DFT results

Q: What does rVV10 give for a neutral missing Zr atom (v_Zr) (site 2 of 3) in Zr5P2S4 in R-3m, No. 166 (33-atom cell, from the pure elements)?
A: The formation energy is 1.80 eV.

Q: What does HSE06 give for a neutral Al self-interstitial (Al_i) in YGa4Al in Pmma, No. 51 (48-atom cell, from the pure elements) (remark: doubtful: it includes the strain energy of another functional's geometry)?
A: The formation energy is 0.24 eV.

Q: What does PBEsol give for a neutral S-on-Te antisite defect (S_Te) (site 2 of 2) in Pb4SSeTe2 in P2/m, No. 10 (32-atom cell, from the pure elements)?
A: The formation energy is -0.21 eV.

Task: estimate the r²SCAN+D3(BJ) result for a neutral Po-on-Sc antisite defect (Po_Sc) in ScPoBr in Pmmn, No. 59 (24-atom cell, from the pure elements).
Answer: formation energy 4.50 eV

Q: What does N12 give for a neutral missing Nb atom (v_Nb) (next to 7 Mn, 6 Nb and 1 Ru) in Nb6Mn5Ru in Immm, No. 71 (24-atom cell, from the pure elements) (remark: doubtful: it includes the strain energy of another functional's geometry)?
A: The formation energy is 3.82 eV.

Q: What does PET-OMat-S (machine-learned potential) give for a neutral missing Ag atom (v_Ag) (next to 3 Ag, 3 Ir and 8 Sc) in Sc4IrAg3 in R-3m, No. 166 (32-atom cell, from the pure elements)?
A: The formation energy is 0.85 eV.

Task: estimate the HSE06 result for a neutral missing Zn atom (v_Zn) (6-fold site) in SrZn2In in R3m, No. 160 (32-atom cell, from the pure elements) (remark: doubtful: it includes the strain energy of another functional's geometry).
Answer: formation energy 0.82 eV

Q: What does mBEEF give for a neutral missing Sr atom (v_Sr) (next to 3 Ag and 2 Pd) in Sr7Pd2Ag2 in Imm2, No. 44 (33-atom cell, from the pure elements) (remark: doubtful: it includes the strain energy of another functional's geometry)?
A: The formation energy is 1.06 eV.

Q: What does HSE06 give for a neutral Pd-on-Au antisite defect (Pd_Au) in PdAuSnBi in P3m1, No. 156 (36-atom cell, from the pure elements) (remark: doubtful: it includes the strain energy of another functional's geometry)?
A: The formation energy is -0.77 eV.

Task: estimate the vdW-DF3-opt1 result for a neutral missing Zn atom (v_Zn) (next to 4 Sc and 4 Zn) in ScAgZn2 in F-43m, No. 216 (32-atom cell, from the pure elements) (remark: doubtful: it includes the strain energy of another functional's geometry).
Answer: formation energy 1.00 eV

Q: What does PBEsol give for a neutral missing Ni atom (v_Ni) (5-fold site) in Ni5Si3 in P63/mcm, No. 193 (32-atom cell, Ni-rich)?
A: The formation energy is 1.18 eV.

Task: estimate the LDA result for a neutral F self-interstitial (F_i) in PbReF6 in R-3, No. 148 (32-atom cell, from the pure elements) (remark: doubtful: it includes the strain energy of another functional's geometry).
Answer: formation energy -3.27 eV